DFT results

According to r2SCAN+rVV10//rev-vdW-DF2, the reaction Ir(cod)(Cp)* + O* → Ir(cyclo[CCHCHCHCH])(cod)* + OH* on Ir(211) (cod: 1,5-cyclooctadiene) (remark: this method puts whole depositions too far uphill) has a reaction energy (each species adsorbed separately) of -3.33 eV.

According to r2SCAN+rVV10, aniline adsorbed on non-crystalline HfO2 with 6.7 surface OH groups per square nanometer (1.19 nm² of surface per supercell) (remark: one patch of a glass that a learned potential made) has a change in the cell's dipole moment on adsorption (positive if its positive end points outward) of 0.21 e Å, a zero-point correction to the adsorption energy of 0.08 eV and a harmonic entropy of adsorption (250 °C, 1 bar) of -194 J/(mol K).

At the PBEsol ΔSCF on r2SCAN+rVV10 geometries level, an N atom (bonded to 2 C and Zr, and to Mo of the surface; one of 3 alike) of intact adsorbed ZrCp(NMe2)3 on bare Mo(110) (coverage 0.89 per nm²) (remark: its lab check passed, but had no case like this) shows a core-level N 1s binding energy (from the Fermi level, calibrated to one measured line) of 398.95 eV.

According to r²SCAN, amorphous Cu50Zr50 with one Zr atom replaced by Ru (arithmetic mean over sites) (remark: a learned potential made the glass) has a Bader charge of Ru of -1.17 e, a Bader volume of Ru of 21.8 Å³, a magnetic moment of Ru of 0.0 μB and a distance from Ru to its nearest atom of 2.65 Å.

At the HISS level, a threefold-coordinated Si defect (bonded to three Si) to which Cl is added, near the interface of Al2O3 on (001)-oriented Si (top interface Al2O3/Si(001), no. 1, 0.9 Å on the Si side) (remark: one site in one model; the site was built around H, so may be tight; a lower structure may be missing; the passivant also bonds to other atoms; not checked against measurements) shows a binding energy (positive if bound) relative to a free Cl atom (charge 0 before and after) of 2.55 eV, a binding energy (positive if bound) relative to a free Cl atom (Fermi level at the VBM of Si) of 2.37 eV, a binding energy (positive if bound) relative to a free Cl atom (Fermi level at mid-gap of Si) of 2.55 eV and a binding energy (positive if bound) relative to a free Cl atom (Fermi level at the CBM of Si) of 2.01 eV.

According to rev-vdW-DF2, F substituting for one Ru atom 3.9 Å beneath the stepped Ru(10-15) surface (remark: this method missed its lab check on pure metals) has a substitution energy (F taken from gaseous HF minus ½ H2, Ru returned to solid Ru) of 4.42 eV.

According to LC-ωPBE-D3(BJ)/SMD//B3LYP-D4 with no outer waters, the aqueous-phase conversion of [Sb(OH)4]⁻ to [Sb(C3H2O4)(OH)2(H2O)]⁻ by C3H4O4 with release of H2O (ligand, in any protonation state: malonate) (remark: not checked against measurements, and ωB97M-V/SMD's mean absolute error on binding constants is 8.1 log units) has a log10 of the equilibrium constant at 25 °C of 10.7.

According to rev-vdW-DF2, an adlayer of atomic Co on Si-terminated CoSi2(111) (1.12 nm² cell) (remark: the surface itself rearranges) has a work function (23.3 per nm²) of 4.91 eV and a mean Bader charge per adsorbate (23.3 per nm²) of -0.13 e.

At the LAK on r2SCAN geometries level, an In atom (bonded to 6 O; 3.55 Å from the defect) at an O vacancy (charge 0; the missing O was bonded to 3 In and 1 Ga; nearest metals In at 1.8 Å, In at 2.0 Å, In at 2.2 Å, Ga at 2.4 Å and Ga at 3.3 Å) in non-crystalline InGaZnO4 (remark: such values missed their lab check, which had only other elements; a learned potential made the glass) shows a quadrupole coupling C_Q of ¹¹⁵In of 216 MHz.

According to ωB97M-V with measured sublimation enthalpies and rev-vdW-DF2's formation energy of the solid, the reaction Ru(chd)(CO)3(g) + SiHCl3(g) → RuSi(s) + C6H6(g) + 3 CO(g) + 3 HCl(g) (chd: 1,3-cyclohexadiene) (remark: this method missed its lab check) has a reaction enthalpy at 298 K of 2.12 eV.

According to harmonic transition-state theory on RPBE//rev-vdW-DF2, the reaction CH3NH* → CH3* + NH* on Si-terminated tetragonal WSi2(112) (remark: the surface itself rearranges) has a log10 of the forward rate constant in s⁻¹ (200 °C) of -13.9, a log10 of the forward rate constant in s⁻¹ (300 °C) of -9.3, a log10 of the forward rate constant in s⁻¹ (400 °C) of -6.0 and a log10 of the backward rate constant in s⁻¹ (300 °C, per site at unit coverages) of -14.2.

At the r2SCAN+rVV10 level, the reaction Si-H + H2O → Si-OH + H2 of one molecule with one Si-H bond in hydrogenated amorphous silicon carbonitride (SiCN:H) with 21% H (modelled as Si46N32C26H28) (at one 1.49 Å bond picked for a low transition state, with the attacked Si bonded to 1 H, 1 N and 2 C, and the leaving H to 1 Si) (remark: the glass is a bond-switching model; other bonds change too; this glass's gap and easiest reactions may be those of defects) shows a zero-point correction to the transition-state energy (relative to the free gas and the empty glass) of 0.06 eV.

According to RPBE, C14 ScOs2 (remark: not checked against measurements) has a ballistic conductance per area (across the (0001) plane) of 0.951 ×10¹⁵ S/m², a ballistic conductance per area (across the (10-10) plane) of 0.470 ×10¹⁵ S/m², a ballistic conductance per area (across the (11-20) plane) of 0.478 ×10¹⁵ S/m², a ballistic conductance per area (across the (10-11) plane) of 0.669 ×10¹⁵ S/m² and a ballistic conductance per area (mean over all planes) of 0.695 ×10¹⁵ S/m².

At the r2SCAN+rVV10 level, an unsupported 6-cation-layer (101) slab cleaved from ferroelectric o-ZrO2 (Pca21) (c as the polar axis, unpassivated) (remark: not checked against measurements) shows an energy of the crystal that it was cut from relative to the bulk monoclinic (P21/c) phase of 34.8 meV per cation.

At the r2SCAN-D4//ωB97X-D3(BJ) level, the gas-phase ligand exchange CoCp(CO)2 + AlH3 → CoH(CO)2 + AlH2Cp (remark: not checked against measurements; one step's saddle wasn't found in DFT) shows a transition-state enthalpy at 298 K (relative to the separated reactants, singlet path, step 2 of 2) of 5.6 kJ/mol.

At the scalar-relativistic r2SCAN level, an isolated pair of neutral Ni and Nb atoms (lowest electronic state found, relative to the separate atoms) (remark: not checked against measurements) shows an interaction energy (0.25 Å apart) of 11598.7 eV, an interaction energy (0.3 Å apart) of 7464.1 eV, an interaction energy (0.35 Å apart) of 4993.5 eV, an interaction energy (0.4 Å apart) of 3478.7 eV, an interaction energy (0.45 Å apart) of 2477.2 eV and an interaction energy (0.5 Å apart) of 1808.6 eV.

At the RPBE//rev-vdW-DF2 level, Al(CH3)Br2 on Al-terminated gamma-TiAl(110) (remark: the same calculation in rev-vdW-DF2 missed its lab check; some starts fell apart, so it may be short-lived) shows an adsorption energy (negative if bound) of -0.99 eV and a formation energy (against Al(s), HBr(g), CH4(g) and H2(g)) of -2.41 eV.

According to ωB97M-V//ωB97X-D3(BJ), the InH(NH3) + H⁻ channel of DEA to gaseous InH2(NH3) (remark: not checked against measurements) has a thermochemical threshold energy at 0 K of 0.91 eV.

According to PBEsol (partly with r2SCAN force constants) + T-matrix and Boltzmann transport, Mn on Ga's site in zinc-blende GaAs in F-43m (charge -1, 5 unpaired electrons, no free-carrier scattering, 1e20 defects/cm³) (remark: the same calculation in r2SCAN missed its lab check on dopants that give free carriers; the defect's scattering is probably a little low; leaves out scattering by the defect's spin or reorientation) has a lattice thermal conductivity at 300 K (with only the defect's force-constant change) of 25.2 W/(m K).

According to r²SCAN, polar orthorhombic (Pca21) ZrO2 with Ga on 6.25% of the cation sites and compensating vacancies on 1.56% of the O sites ((001) film at -3% biaxial strain, one quasi-random Zr30Ga2O63 cell, single domain, axis 1 the long one and 3 along the polarization as counted from fluorite) (remark: not checked against measurements) has an elastic constant C11 of 409 GPa, an elastic constant C22 of 398 GPa, an elastic constant C33 of 428 GPa, an elastic constant C23 of 162 GPa, an elastic constant C13 of 124 GPa and an elastic constant C12 of 203 GPa.

According to LC-ωPBE-D3(BJ)/SMD//B3LYP-D4, Si(OSiH3)3-H + HF2⁻ (Si-H cleavage in water, Si native oxide cluster model) (associative pathway, 3 additional explicit waters, etchant concentration 1 mol/L) (remark: this method missed its lab check) has a Gibbs energy barrier at 25 °C (largest rise from the reactants or any minimum reached first) of 92.1 kJ/mol and a log10 of the Eyring rate per bond in s⁻¹ (25 °C, 1 mol/L of etchant) of -3.3.

According to HSE06 on r2SCAN geometries, a Zn atom (with a share of the trapped electrons; neighbours O at 1.95, 1.97 and 2.16 Å; nearest metal Zn at 2.55 Å; 1.59 Å from the defect) at an O vacancy (charge 0; the missing O was bonded to 4 Zn; nearest metals Zn at 1.6 Å, Zn at 1.7 Å, Zn at 1.7 Å, Zn at 1.9 Å and Zn at 3.7 Å) in amorphous GaZnO_x (Ga/Zn = 1/5) (remark: such values missed their lab check; a learned potential made the glass) has a quadrupole coupling C_Q of ⁶⁷Zn of 19.1 MHz and a field-gradient asymmetry η of 0.30.

At the LAK on r2SCAN geometries level, Hf-doped InGaZnO4 (R3m, 11.1% of Zn sites substituted, 1.4×10²¹ cm⁻³) (layered Ga/Zn ordering, periodically repeated neutral impurities, r2SCAN lattice of the pure host crystal, spin-orbit coupling not included) (remark: not checked against measurements) shows a Fermi level above the conduction band edge (undoped host with as many electrons in jellium) of 1.855 eV.

According to r2SCAN + Boltzmann transport with a constant mean free path, rock salt ZrAs (relaxed using the r2SCAN functional) (remark: not checked against measurements; the lattice has imaginary phonons at 295 K in one or more functionals) has a transverse orbital magnetoresistance Δρ/ρ (averaged over three axes, with field times mean free path at 100 T nm) of 0.42 %, a transverse orbital magnetoresistance Δρ/ρ (averaged over three axes, with field times mean free path at 1000 T nm) of 12 %, a longitudinal orbital magnetoresistance Δρ/ρ (averaged over three axes, with field times mean free path at 100 T nm) of 0.14 % and a longitudinal orbital magnetoresistance Δρ/ρ (averaged over three axes, with field times mean free path at 1000 T nm) of 2.9 %.

According to r²SCAN, HfO2 with the monoclinic P21/c structure and 12.5% cationic substitution by Ce (polar-phase (001) in-plane lattice, ε_∥ = +2%, this phase in its lowest-energy epitaxial orientation, single quasirandom Hf28Ce4O64 supercell) (remark: not checked against measurements) has a mean static permittivity (at fixed strain) of 19.7, a static permittivity normal to the film (at fixed strain, with its long axis in the film's plane and its twofold axis in the film's plane) of 22.2, a mean optical permittivity of 4.79, a lowest principal static permittivity (at fixed strain) of 17.0, a middle principal static permittivity (at fixed strain) of 19.9 and a highest principal static permittivity (at fixed strain) of 22.3.

According to LAK on r2SCAN geometries, a Zn atom (bonded to 4 O at 1.93 to 2.04 Å) in amorphous GaZnO_x (Ga/Zn = 1/2) (quenched sample no. 2, free of defects) (remark: such values missed their lab check; a learned potential made the glass) has a quadrupole coupling C_Q of ⁶⁷Zn of -10.9 MHz.

According to PBEsol at r2SCAN's lattice, Al on Zr's site next to interstitial H in HfZrO4 in Pc (polar orthorhombic phase, Hf and Zr in alternate (001) planes, charge 0, C1 symmetry, local vibrational mode: the highest of 2 found about its light atoms, mainly a stretch of O-H) (remark: further local modes may be missing; rough, as the stretch pulls hard on its neighbours) has a harmonic wavenumber of 3243 cm-1.

At the rev-vdW-DF2 level, atomic S adsorbed on bare NiSi(010), in the setting Pnma, whose b is the shortest axis (0.89/nm² coverage) (remark: not checked against measurements; the thin slab distorts; the surface is metastable, as it has a lower form; a bond of the surface opens) shows an adsorption energy (negative if bound) of -5.17 eV.

At the rev-vdW-DF2 on r2SCAN+rVV10 geometries level, one Xe atom in a-SiOCN (11 at.% H, Si40O40N18C10H14 supercell) (diffusion bottleneck of a single cell, in an Si7N2O5 ring, centered 1.79 Å from the closest atom of the guest-free glass, closest contact d(Xe–O) = 2.66 Å) (remark: not checked against measurements; the glass is a bond-switching model) shows a barrier to permeation (highest point of the easiest path through the glass, relative to the free gas) of 4.68 eV and a barrier to diffusion (highest point of the easiest path through the glass, relative to the lowest site) of 5.13 eV.

At the r2SCAN+rVV10 level, antipolar orthorhombic (Pbca) ZrO2 with Y on 6.25% of the cation sites, compensating vacancies on 1.56% of the O sites and uncompensated vacancies on 1.56% of the O sites (stress-free, one quasi-random Zr30Y2O62 cell) shows a volume per cation site of 33.91 Å³.

At the r2SCAN+rVV10 level, the reaction HI(g) → I(surface) + 1/2 H2(g) on I-adsorbed Al(111) (θ = 7.3 I/nm², initially adsorbate-free surface) (periodic surface cell, 0.83 nm² in area) (remark: this method missed its lab check; a rebuilt layer, which a real surface needn't reach) shows a mean reaction energy (from zero up to this coverage) of -1.34 eV.

At the ωB97M-V/SMD//B3LYP-D4 with no outer waters level, [BiCl(H2O)7]²⁺(aq) (dodecahedral geometry, singlet state) shows a Wiberg bond order from Bi to Cl of 0.60, a lowest Wiberg bond order from Bi to water of 0.15 and a highest Wiberg bond order from Bi to water of 0.24.